First-principles data

clean molybdenum (110) surface, reaction MoCl5 → MoCl4* + Cl* at a full inhibitor layer of 1,3-dimethylimidazol-2-ylidene (bound by IMe → C5H7N2* + ½ H2; 2.6 per nm²), less one molecule per cell,, surface cell area 1.54 nm² | r²SCAN+rVV10 (remark: not checked against measurements) | transition-state energy relative to the separated reactants: -5.75 eV | energy barrier with respect to the adsorbed state: 0.04 eV | energy change of reaction from isolated reactants to adsorbed products: -5.92 eV